First-principles data

When a (103)-oriented Ta2Ti3Zn2O13 surface (space group P-1, No. 2) is calculated with r²SCAN, the surface energy per unit area is 1.1 J/m².

When a (211)-oriented Al2Zn3Ba3KSi18 surface (space group P23, No. 195) is calculated with r²SCAN, the surface energy per unit area is 0.9 J/m².

When a (103)-oriented ThTe surface (space group I4_1md, No. 109) is calculated with r2SCAN+rVV10, the surface energy per unit area is 1.1 J/m².

We ran r²SCAN on a (0001)-oriented Bi2S surface (space group P-3m1, No. 164) and found that its surface energy per unit area is 0.0 J/m².

We ran r2SCAN+rVV10 on a (012)-oriented Ge2WO2F6 surface (space group Pc, No. 7) (remark: perhaps lowered by a distortion) and found that its surface energy per unit area is 0.4 J/m².

When a (001)-oriented MoY2N4 surface (space group Pnma, No. 62) is calculated with r²SCAN, the surface energy per unit area is 1.5 J/m².

When a (101)-oriented anatase-type SnO2 surface is calculated with r²SCAN, the surface energy per unit area is 1.0 J/m².

We ran r²SCAN on a (201)-oriented Ni4ScSi surface (space group Cccm, No. 66) (spin polarization neglected) and found that its surface energy per unit area is 2.2 J/m².

We ran r²SCAN on a (131)-oriented NbMnMg4N6 surface (space group C2, No. 5) and found that its surface energy per unit area is 1.1 J/m².

We ran r2SCAN+rVV10 on a (001)-oriented HgBaSe2 surface (space group Pnma, No. 62) and found that its surface energy per unit area is 0.5 J/m².

When a (11-20)-oriented NiCo5 surface (space group P-62m, No. 189) is calculated with r²SCAN, the surface energy per unit area is 2.4 J/m².

When a (100)-oriented InCoTe2 surface (space group C2, No. 5) is calculated with r2SCAN+rVV10 (remark: may be polar), the surface energy per unit area is 0.6 J/m².

When a (201)-oriented Na3AsSe3 surface (space group P2_13, No. 198) is calculated with r2SCAN+rVV10, the surface energy per unit area is 0.4 J/m².

When a (100)-oriented In6HgTe4 surface (space group P-1, No. 2) is calculated with r2SCAN+rVV10 (remark: perhaps lowered by a distortion), the surface energy per unit area is 0.3 J/m².

We ran r²SCAN on a (001)-oriented Mo4CuNa7O16 surface (space group P2/m, No. 10) (alt. termination) (remark: may be polar) and found that its surface energy per unit area is 1.2 J/m².

We ran r²SCAN on a (10-14)-oriented O3-ScNaO2 surface (space group R-3m, No. 166) and found that its surface energy per unit area is 0.9 J/m².